DFT results

compound & system & functional & remark & result \\
\hline
amorphous InGaZnO$_4$ with 6.9 OH/nm² & reaction O-H* + O-ZrCl3* → (O)2ZrCl2* + HCl (later ligand exchange; following O-H* + ZrCl4 → O-ZrCl3* + HCl; the grafted Zr is bonded to one O and one OH of the surface), surface cell area 1.16 nm² & RPBE//r2SCAN+rVV10 & not checked against measurements; one patch of a glass that a learned potential made & reaction energy including product desorption 0.98 eV \\
amorphous In2O3 & O atom (neighbours In at 2.15 Å (which has 6 O), In at 2.15 Å (5 O), In at 2.22 Å (6 O), In at 2.60 Å (5 O)), defect-free, quenched sample 1, 1 eV broadening, energy scale calibrated to ZnO's measured peak & r2SCAN with a full core hole & not checked against measurements; a learned potential made the glass & X-ray absorption cross-section σ at O K-edge peak 1 of 3 0.97 Mb; peak absorption cross section at the oxygen K edge (2nd peak out of 3) 0.81 Mb; O K-edge XANES intensity at the top of peak 3 of 3 (as a cross section) 0.67 Mb \\